DFT results

Q³ α-cristobalite SiO2(101) surface (4.9 SiOH nm⁻²), band of the Si-O stretch of O bonded to Hf and Si (mixed with the Hf-O stretch of O bonded to Hf and Si; one mode per cell) at the reacting site before the step O-HfCl3* + tBuOH → O-HfCl2(OtBu)* + HCl (earlier: HfCl4 binds at O-H and loses Cl as HCl), supercell cross-section 1.6 nm² | r2SCAN+rVV10 | bond length averaged over the stretching bonds 1.620 Å | Cartesian spring constant between the bonded atoms along the internuclear axis 23.5 eV/Å² | relative weight of the specified vibration in the band 53 %
pyrrole adsorbed on Si(111), with one H on each top Si atom, coverage 0.87 per nm², intact | ωB97M-V//r2SCAN+rVV10 (remark: not checked against measurements) | E_ad (negative values indicate attraction to the surface) -0.39 eV
hydroxylated α-Al2O3(0001), with 15.3 bridging OH per nm², adsorbed product of the step O-H* + Ga2Cl6 → O-Ga2Cl5* + HCl, coverage 0.73 per nm² | r2SCAN on r2SCAN+rVV10 geometries (remark: the product may have lower forms) | ΔE_vac (adsorbate-covered minus adsorbate-free surface) 2.14 eV
Ir self-diffusion along the coincidence interface of Ir(111) with O-terminated α-quartz SiO2(0001), 13:4 supercell match, relative rotation 13.9°, with the strain (-0.4% and -0.4%) applied to SiO2 | DFT-r2SCAN (remark: this method missed its lab check; an idealized interface; metastable, as the host can rebuild around the defect) | iridium vacancy formation energy 0.28 eV | formation energy E_f of the Ir self-interstitial defect 0.80 eV
the reaction CH2CC* → CHCC* + H* on Co/Si-terminated CoSi2(110) | r2SCAN+rVV10//rev-vdW-DF2 (remark: the same calculation in rev-vdW-DF2 missed its lab check) | intrinsic activation energy of the surface step, from the adsorbed reactant 0.66 eV
Al vacancy near the interface of a SiO2 layer on the polar faces of Al0.25Ga0.75N, at 5.8 Å into Al0.25Ga0.75N off interface 1, the Al0.25Ga0.75N (0001) metal-polar face bordering SiO2, with bonds to 4 N | TASK (remark: one site in one model; the defect moves or rebonds away from this site; not converged with the cell's size; an unsure charge correction; the same calculation in HSE06 missed its lab check) | disproportionation energy U_eff for 2 D^q → D^(q+1) + D^(q−1), q = +3 1.04 eV
K-for-Ru substitution in amorphous Ru70Ta30, average over sites | PBEsol on r2SCAN geometries (remark: the same calculation in r2SCAN missed its lab check; a learned potential made the glass; some hops differ from the host atom's; only 1 site gave a value; sites were chosen for an easy hop of the host's atom) | vacancy-hop activation energy relative to Ru self-diffusion (migration barrier difference minus binding energy) -3.05 eV
an extra Rh atom in amorphous GeS2, charge 0, mean over cells | DFT-r2SCAN (remark: a learned potential made the glass; the guest binds to a flaw of the glass in some cells) | Bader charge of Rh at the start of migration 0.19 e | net spin moment at the start of migration 1 μB | nearest-neighbour distance of Rh in the initial state of migration 2.32 Å | network deformation energy of the glass in the initial configuration of the diffusion hop 1.43 eV
oxidation of Si(SiH3)2F-H at its Si-H bond by CH3C(O)OOH with added HF in aqueous solution (cluster model of Si), +3 explicit H2O, [preassociated etchant] = 1 M, stepwise oxidation | r2SCAN-D4/SMD//B3LYP-D4 (remark: this method missed its lab check; in ωB97M-V/SMD it lies below a neighboring minimum, so is no barrier from that side) | Gibbs free energy difference ΔG at 25 °C of transition state 1 (Si-O formation accompanied by H transfer) with respect to the sum of the isolated reactants 27.6 kJ mol⁻¹
zincblende gallium monophosphide, iodine incorporated on the phosphorus sublattice (IP), μ_i = μ_i(pure element) for every species | r2SCAN with HSE06 band edges (remark: not converged with the cell's size; not checked against measurements) | defect formation energy with E_F halfway between the VBM and CBM 2.60 eV | thermodynamically stable charge state at E_F = E_VBM + E_g/2 2 e
RhCl(PF3)2* dissociation to Rh(PF3)2* + Cl* on Al/Rh(211) with 5.6 Al atoms/nm², cell cross-section 1.78 nm^2 | RPBE//rev-vdW-DF2 | E_TS relative to the gas-phase reactant -2.15 eV
freestanding (01-12)-oriented α-Al2O3 (corundum structure, R-3c) film 8 cation layers thick, hkl referred to a 4.8×4.8×13.0 Å cell, p(2×2) surface cell, clean surfaces, 2 Mg substituting Al and 1 O vacancy per 97 Å², dopants in cation layer 2 | LDA on r2SCAN+rVV10 geometries (remark: not checked against measurements; includes a move of the O vacancy to the surface) | solution energy (taking up rock-salt MgO and giving off corundum) 0.716 eV per Mg | ΔE_vac(doped) − ΔE_vac(undoped) with ΔE_vac taken as dopant-side face minus far face -0.18 eV